{"compound": "(101) surface of α-cristobalite SiO2 at a coverage of 4.9 NH2 nm⁻²", "system": "reaction N-H* + ZrCp(NMe2)3 → N-Zr(C5H5)(NMe2)2* + HNMe2 (first ligand exchange), 1.63 nm² supercell", "method": "r²SCAN+rVV10", "remark": "not checked against measurements; the surface is metastable, as it has a lower form", "adsorption energy before reaction (negative if bound) [eV]": -0.93, "reaction energy (from the separated reactants to the separated products) [eV]": -0.64, "reaction energy (from the separated reactants to the separated products, at the best site found) [eV]": -0.77, "reaction energy (from the separated reactants to the adsorbed products, before desorption) [eV]": -1.01, "desorption energy of the gaseous product [eV]": 0.37}
{"compound": "clean monoclinic ZrO2(001)", "system": "ordered monolayer of the carboxylic acid C11H5F17O2 (R-COOH → RCOO* + H*, R = 1H,1H,2H,2H-perfluorodecyl, H* on a surface anion), 2-molecule cell, 2.48 molecules/nm²", "method": "optB88-vdW on rev-vdW-DF2 geometries", "remark": "this kind of calculation missed its lab check; such changes were mostly too negative; the surface may rebuild to a lower form; includes a rearrangement of the surface", "change in work function on coating (the step in the vacuum level, with no band bending) [eV]": -0.39}
{"compound": "bilayer of GaSe-type GaInSe2 (Se-Ga-In-Se from the bottom) midway between AbbA BaaB and AbbA CbbC stacking", "system": "registry given bottom first, anions in caps", "method": "DFT (LDA)", "remark": "not checked against measurements", "energy relative to AbbA BaaB stacking [meV per unit cell]": 15.52, "interlayer spacing between the facing atomic planes [Å]": 3.129, "electrostatic potential step (vacuum above minus below) [mV]": -442.1}
{"compound": "bulk InSb (F-43m) in which 1.56% of the indium sites are occupied by beryllium (impurity density 2.3×10²⁰ cm⁻³)", "system": "periodic doping, neutral charge state, lattice vectors held at pristine r2SCAN+rVV10 values, SOC off", "method": "TASK on r²SCAN geometries", "remark": "not checked against measurements", "Fermi level below the valence band edge (undoped host with as many holes in rigid bands) [eV]": 0.134, "density of states at the Fermi level (undoped host with as many holes in rigid bands) [per eV per cm³]": 2.6e+21}
{"compound": "amorphous InGaZnO4 capped with amorphous SiO2 (model no. 2)", "system": "added F atom (bonded to 1 Si at 1.92 Å and 1 In at 2.19 Å with an angle of 100°; 1.4 Å into the amorphous SiO2 from the interface) at an O vacancy with added 2 F (charge 0; 1.8 Å into the amorphous SiO2 from the interface) in a stack", "method": "HSE06 ΔSCF", "remark": "atoms' shifts narrowly missed their lab check; one small model of the interface", "core-level F 1s binding energy (from the valence band maximum of amorphous InGaZnO4, calibrated to one measured line) [eV]": 682.03}
{"compound": "O_i near the a-HfO2/a-Al2O3 interface", "system": "in a-HfO2 3.2 Å from interface 2, nearest neighbours 1 Al + 1 Hf + 1 O when q = +2, 1 Al + 2 Hf when q = -2", "method": "DFT-HSE06", "remark": "one site in one model; includes a wider rearrangement of the stack; not converged with the cell's size; its depth differs with its charge; this method missed its lab check", "effective correlation energy U (charge +1) [eV]": 0.64}
{"compound": "ligand redistribution YCl3(g) + Al(C2H5)3(g) → Y(C2H5)Cl2(g) + Al(C2H5)2Cl(g)", "method": "collision-limit rate theory on r²SCAN-D4//ωB97X-D3(BJ)", "remark": "not checked against measurements; no saddle was found, and the real rate may be far lower; the pair may be trapped as a complex", "log10 of an upper bound on the rate constant in cm³ molecule⁻¹ s⁻¹ (100 °C, high-pressure limit)": -15.1, "log10 of an upper bound on the rate constant in cm³ molecule⁻¹ s⁻¹ (200 °C, high-pressure limit)": -13.7, "log10 of an upper bound on the rate constant in cm³ molecule⁻¹ s⁻¹ (300 °C, high-pressure limit)": -12.8, "log10 of an upper bound on the rate constant in cm³ molecule⁻¹ s⁻¹ (400 °C, high-pressure limit)": -12.1}
{"compound": "rutile GeO2", "space_group": "P42/mnm", "system": "Pt on Ge's site, charge +1, spin 1/2, about D2h symmetry, nucleus: Pt with 6 O at 1.91 to 1.95 Å, part of the defect and with the most spin", "method": "r²SCAN on HSE06 geometries", "net spin on the atom (in its Voronoi cell) [electrons]": 0.367}
{"compound": "a free-standing (-101) film of 8 cation layers cut from monoclinic (P21/c) HfO2", "system": "with 3 HCl taken up on each face per 35 Å² cell", "method": "r²SCAN+rVV10", "remark": "not checked against measurements; some molecules are loosely bound and turn easily; sensitive to the arrangement of H; the k-mesh can miss a band edge", "electron affinity (from the bulk band edge, mean of both faces) [eV]": 4.24}
{"compound": "Ge(100)-(2×1), with one OH and one H on each dimer, and every OH on the same side of the row", "system": "Cl atom (bonded to Mo; one of 2 alike) of intact adsorbed MoO2Cl2, coverage 0.78 per nm²", "method": "PBEsol ΔSCF on r²SCAN+rVV10 geometries", "remark": "not checked against measurements; less sure, as electrons probably drifted into a level that the hole pulls down", "core-level Cl 2p3/2 binding-energy shift (relative to Cl bonded to Mo in gaseous MoO2Cl2) [eV]": -3.00}
{"compound": "ligand redistribution SiCl2(CH3)2(g) + Al(CH3)3(g) → SiCl(CH3)3(g) + Al(CH3)2Cl(g)", "method": "transition-state theory with Eckart tunneling on ωB97M-V//ωB97X-D3(BJ)", "remark": "not checked against measurements", "log10 of the rate constant in cm³ molecule⁻¹ s⁻¹ (100 °C, high-pressure limit)": -28.4, "log10 of the rate constant in cm³ molecule⁻¹ s⁻¹ (200 °C, high-pressure limit)": -25.7, "log10 of the rate constant in cm³ molecule⁻¹ s⁻¹ (300 °C, high-pressure limit)": -23.9, "log10 of the rate constant in cm³ molecule⁻¹ s⁻¹ (400 °C, high-pressure limit)": -22.6}
{"compound": "initially bare monoclinic WO3(001), after replacing 2.8 O per nm² by S", "system": "reaction O(surface) + H2S(g) → S(surface) + H2O(g), 1.08 nm² cell", "method": "RPBE//r²SCAN+rVV10", "remark": "not checked against measurements", "mean reaction energy (from zero up to this coverage) [eV]": 0.20, "mean reaction energy (from 1.8 per nm² up to this coverage) [eV]": 0.20}
{"compound": "wurtzite GaN", "space_group": "P63mc", "system": "Mn on Ga's site next to interstitial H, charge +1, spin 2, about Cs symmetry, nucleus: Ga with 4 N at 1.92 to 1.99 Å, 2.78 Å from the atom with the most spin", "method": "DFT-HSE06", "quadrupole coupling eQVzz/h of ⁶⁹Ga [MHz]": 18.8, "field-gradient asymmetry η": 0.83, "net spin on the atom (in its Voronoi cell) [electrons]": 0.004, "net s spin on the atom (in its PAW sphere) [electrons]": 0.002, "net p spin on the atom (in its PAW sphere) [electrons]": 0.001, "net d spin on the atom (in its PAW sphere) [electrons]": 0.002}
{"compound": "amorphous phase of In-Ga-Zn-O with 1:4:1 cation stoichiometry", "system": "O atom (bonded to 2 Ga and 2 Zn at 1.86 to 2.22 Å), undefected host, quenched structure no. 5", "method": "DFT-r2SCAN", "remark": "such values missed their lab check; a learned potential made the glass", "quadrupole coupling C_Q of ¹⁷O [MHz]": 3.81, "field-gradient asymmetry η": 0.56}
{"compound": "gaseous Zr(OMe)2", "system": "name: dimethoxozirconium", "method": "binary-encounter-Bethe (BEB) theory on G0W0 levels//ωB97X-D3(BJ)", "remark": "not checked against measurements; a ground state's spin is unsure; spin-contaminated", "peak total electron-impact ionization cross section [Å²]": 16.0, "electron energy at the peak of the ionization cross section [eV]": 70}
{"compound": "antipolar orthorhombic (Pbca) Hf0.5Zr0.5O2 with Zn on 3.12% of the cation sites and compensating vacancies on 1.56% of the O sites", "system": "clamped to the polar phase's (111) plane at 0% biaxial strain, in its own lowest orientation, one quasi-random Zr16Hf15ZnO63 cell", "method": "HSE06 on r²SCAN+rVV10 geometries", "remark": "not checked against measurements", "calculated band gap (counting any defect levels) [eV]": 5.29}
{"compound": "otherwise clean germanium(111)-2×2 with adatoms", "system": "reaction Cl* + H* → HCl(g) (recombinative desorption) at an adatom and the nearest rest atom (Ge-Cl and Sn-H), 1.66 nm² surface cell", "method": "HSE06-D3(BJ)//r²SCAN+rVV10", "remark": "r2SCAN+rVV10 missed its lab check on barriers", "activation barrier [eV]": 1.18, "reverse barrier (from the adsorbed products) [eV]": 0.37}
{"compound": "bulk BAs (F-43m) in which Te substitutes for 6.25% of the As (N_Te = 2.3×10²¹ cm⁻³)", "system": "neutral dopants on a regular lattice, r2SCAN cell of the dopant-free crystal, SOC off", "method": "HSE06 on r²SCAN geometries", "remark": "not checked against measurements", "number of free electrons per dopant": 1, "calculated band gap of the undoped host [eV]": 1.820}
{"compound": "ZB GaAs", "system": "hydrogen-arsenic pair (H_i–As_Ga), total magnetic moment 0 μB for q = +1 and 1 μB for q = 0, metastable configuration at q = +1", "method": "DD-r²SCAN", "remark": "one charge is never the lowest (negative U); such values missed their lab check", "relaxation energy (charge +1, from the geometry of charge 0) [eV]": 0.12, "Huang Rhys factor (charge +1, from the geometry of charge 0)": 5.6, "effective phonon energy (charge +1, along the +1/0 configuration coordinate) [meV]": 20, "relaxation energy (charge 0, from the geometry of charge +1) [eV]": 0.13, "Huang Rhys factor (charge 0, from the geometry of charge +1)": 5.9, "effective phonon energy (charge 0, along the +1/0 configuration coordinate) [meV]": 20}
{"compound": "corundum (Al2O3)", "system": "germanium-germanium pair (Ge_Al–Ge_Al), q = -1, S = 1/2, approximately C1 symmetry", "method": "DFT-HSE06", "remark": "this charge is never the stable one", "net spin on all the Al atoms [electrons]": 0.01, "net spin on all the Ge atoms [electrons]": 0.41, "net spin on all the O atoms [electrons]": 0.58}
{"compound": "P on the Si site at the (111) twin boundary in MnP-type NiSi", "system": "one segregated atom for every 1.14 nm² of boundary", "method": "DFT-r2SCAN", "remark": "not checked against measurements; the cut leaves faces that lie above the crystal's plain ones", "Rice-Wang change in the work of separation per solute atom (negative if embrittling) (solute at its most stable site on either fracture surface) [eV]": -0.39, "change in the work of separation per area (solute at its most stable site on either fracture surface) [J/m²]": -0.05, "free-surface segregation energy from a substitutional site in bulk NiSi (negative if bound) (solute at its most stable site on either fracture surface) [eV]": -0.79}
{"compound": "gallium zinc oxide (amorphous, 2 Ga per 1 Zn)", "system": "O atom (bonded to 2 Ga and 1 Zn; 3.87 Å from the defect) at an O vacancy with one H 2.6 Å away (charge -1; as H on metal; the missing O was bonded to 3 Ga; the metals nearest to the vacant site are Ga at 1.4 Å, Ga at 1.6 Å, Ga at 2.2 Å, Ga at 3.4 Å and Zn at 3.4 Å)", "method": "DFT-r2SCAN", "remark": "such values missed their lab check; a learned potential made the glass; metals trap two of the electrons", "quadrupole coupling C_Q of ¹⁷O [MHz]": 5.13, "field-gradient asymmetry η": 0.42}
{"compound": "indium gallium oxide (amorphous, 2 In per 1 Ga)", "system": "In atom (bonded to 6 O; 3.02 Å from the defect) at an O vacancy (charge +2; the missing O was bonded to 2 In and 1 Ga; nearest metals Ga at 2.0 Å, In at 2.2 Å, In at 2.6 Å, In at 3.0 Å and Ga at 3.4 Å)", "method": "LAK on r²SCAN geometries", "remark": "such values missed their lab check, which had only other elements; a learned potential made the glass", "quadrupole coupling C_Q of ¹¹⁵In [MHz]": -115}
{"compound": "the gas-phase ligand exchange Zr(CH3)2Cl2 + Al(CH3)3 → Zr(CH3)3Cl + Al(CH3)2Cl", "method": "ωB97X-D3(BJ)", "reaction entropy at 298 K and 1 bar [J/(mol K)]": 12.1, "zero-point contribution to the reaction enthalpy [kJ/mol]": -2.7}
{"compound": "the reaction MoO2(acac)2(g) + 3 H2O(g) → Mo(s) + 7/2 C2H4(g) + 3 HCHO(g) + 3 O2(g)", "system": "acac: acetylacetonate", "method": "ωB97M(2) with measured sublimation enthalpies", "remark": "the same calculation in ωB97M-V missed its lab check", "reaction enthalpy at 298 K [eV]": 18.88}
{"compound": "gallium zinc oxide (amorphous, 1 Ga per 2 Zn)", "system": "Ga atom (bonded to 4 O; 3.60 Å from the defect) (the higher in coupling of 2 such) at an O vacancy holding one H (charge +1; as H on metal; the missing O was bonded to 1 Ga and 3 Zn; nearest metals Ga at 1.8 Å, Zn at 2.3 Å, Zn at 2.4 Å, Zn at 2.5 Å and Zn at 3.6 Å)", "method": "HSE06 on r²SCAN geometries", "remark": "such values missed their lab check; a learned potential made the glass", "quadrupole coupling C_Q of ⁷¹Ga [MHz]": 18.6}
{"compound": "zinc blende SiGe", "system": "substitutional silver impurity at the silicon site, an ordered alloy, charge -1, spin 1, about C3v symmetry, nucleus: Ge with 3 Si at 2.36 to 2.37 Å and 1 Ag at 2.44 Å, 2.44 Å from the atom with the most spin", "method": "DFT-HSE06", "remark": "the ground state is unsure; rough, as it's sensitive to the k-mesh; the isotropic part lacks core polarization", "principal ⁷³Ge hyperfine value (smallest in size) [MHz]": 6.46, "principal ⁷³Ge hyperfine value (middle in size) [MHz]": 6.46, "principal ⁷³Ge hyperfine value (largest in size) [MHz]": 6.96}
{"compound": "glassy SiO_x at x = 1.75 (Si40O70 structural model)", "system": "reaction Si-Si + NH3 → Si-NH2 + H-Si of one molecule with one Si-Si bond, for one 2.35 Å bond taken as typical, between an attacked Si with 3 O and 1 Si nearest neighbours and a leaving Si with 3 O and 1 Si at 102°, 103° and 132° to the bond", "method": "PBE0-D3(BJ) on r²SCAN+rVV10 geometries", "remark": "not checked against measurements; the glass is a bond-switching model", "energy of the molecule beside the bond before it reacts (relative to the free gas and the empty glass) [eV]": -0.54}
{"compound": "shorted FeCAP made of (001)-oriented Pca21 ZrO2 and Ir(110) electrodes", "system": "8 cation monolayers, single-domain state, abrupt contacts to face-centred cubic Ir strained onto the film, P defined relative to centrosymmetric cubic fluorite", "method": "r²SCAN+rVV10", "remark": "not checked against measurements", "lower principal strain of the electrode to fit the film (positive if tensile) [%]": -3.1, "higher principal strain of the electrode to fit the film (positive if tensile) [%]": -1.4}
{"compound": "clean (111) surface of aluminum", "system": "surface Al atom (bonded to 9 Al, and to C of the adsorbate; level with the adsorbate-free surface's top heavy atom) beside the adsorbed product of the step Ni(CO)4 → Ni(CO)3* + CO*, surface coverage 0.91 nm⁻²", "method": "RPBE ΔSCF on r²SCAN+rVV10 geometries", "remark": "its lab check passed, but had no case like this; the product may have lower forms", "core-level Al 2p3/2 binding energy (from the Fermi level, calibrated to one measured line) [eV]": 72.88, "core-level Al 2p3/2 binding-energy shift (relative to the substrate's own line) [eV]": 0.24}
{"compound": "diamond cubic Si", "space_group": "Fd-3m", "system": "sodium-zinc pair (Na_i–Zn_Si), charge 0, spin 1/2, about Cs symmetry, nucleus: Zn with 4 Si at 2.29 to 2.71 Å and 1 Na at 2.50 Å, part of the defect, 2.71 Å from the atom with the most spin", "method": "r²SCAN on HSE06 geometries", "remark": "probably depends on the cell's size; the isotropic part lacks core polarization", "isotropic ⁶⁷Zn hyperfine coupling a [MHz]": -2.61, "axial ⁶⁷Zn hyperfine coupling b (A∥ = a + 2b) [MHz]": 5.93}
{"compound": "Mn substituting for Al at the coincidence θ-CuAl2–TaN interface (Al-terminated CuAl2(001), N-terminated WC-type TaN(0001))", "system": "one solute per 1.08 nm² of interface, lattice-matched at 3:15 surface cells with a 15° twist, mismatch strain of 0.1% and -3.7% taken up by TaN", "method": "DFT-PBEsol", "remark": "not checked against measurements; an idealized interface, with no sites tried inside the TaN", "segregation energy from a substitutional site in bulk CuAl2 (negative if bound) (most stable site) [eV]": -0.81}